FeBi2F8 in C2/m, (110) facet, slab thickness = 11.5 Å; BEEF-vdW; net moment: 0.36 μB/atom
Ge5Si2C in Pm, neutral Ge-on-C antisite, 32-atom cell; HSE06; density of states within about 0.4 eV of the Fermi level: 0.029 states/eV per atom
AgIn5 in Cmmm, (010) facet, slab thickness = 6.5 Å; r2SCAN; mean distance to the nearest neighbour: 3.201 Å; distance between the film's outermost nuclei: 4.485 Å; shortest distance between two atoms: 3.201 Å
Ba3NiO4 in R-3c; vdW-DF2; largest spin moment on one atom: 1.254 μB
Ti3NbN in Pm-3m, neutral N vacancy (V(N)), calculated in a cell of 35 atoms; HISS; density of states within about 0.4 eV of the Fermi level: 0.480 states/eV per atom
LaSi2TaO8 in I-4, neutral native Si interstitial (Si(i)), calculated in a cell of 24 atoms; LDA; net spin moment of the cell: 0.003 μB
LaInOSe2 in P4/nmm, (100) facet, slab thickness = 4.1 Å; PBEsol; electron affinity: 3.55 eV
V3W3Ge2 in R32, (10-10) facet, slab thickness = 3.9 Å; r2SCAN; work function: 4.29 eV